Formula & Symmetry & Method & Result \\
\hline
F$_4$O$_2$TeTl$_2$ & No. 12 & r2SCAN+rVV10 & electron effective mass along a direction 24° from the reciprocal axis c* 0.66 m_0; electron effective mass along [10$\bar{1}$] 0.74 m_0; electron effective mass along b 3.1 m_0 \\
C$_2$H$_{10}$F$_7$N$_2$Ta & No. 15 & r2SCAN+rVV10 & effective electron mass in the a direction 40 m_0 \\
AsS$_6$Sb$_3$ & No. 11 & r2SCAN+rVV10 & electron effective mass along b 0.15 m_0; electron effective mass at 7° from [101] 2.0 m_0; electron effective mass at 10° from [10$\bar{1}$] 4.2 m_0 \\
Mn$_5$(SO$_3$)$_2$(SO$_4$)(OH)$_4$·2H$_2$O & No. 11 & r2SCAN+U & electron effective mass along a direction 3° from the reciprocal axis c* 0.79 m_0; effective mass m$_n$* for electrons 3° away from the a axis 0.89 m_0; electron effective mass along b 0.90 m_0 \\
Li2AgScBr6 & R3 & r2SCAN+rVV10 & m$_e$* in the ab plane 2.2 m_0; effective mass of electrons along the crystallographic c axis 2.7 m_0 \\
copper niobium oxide CuNbO$_3$ & No. 14 & r2SCAN & effective electron mass in the a direction 0.82 m_0; electron effective mass along b 0.99 m_0; out-of-plane (⊥ ab) electron effective mass m* 3.5 m_0 \\
β-CaO$_6$P$_2$ & - & r2SCAN & electron effective mass along a direction 8° from the reciprocal axis c* 0.59 m_0; effective electron mass m*$_e$ (⊥ to that direction) 0.55 m_0 \\
O$_7$Si$_2$ThYb & No. 5 & r2SCAN & electron effective mass in a direction tilted 13 degrees from the c axis 0.67 m_0; m$_n$* at 13° to the bc-plane normal 0.85 m_0; electron effective mass along b 0.87 m_0 \\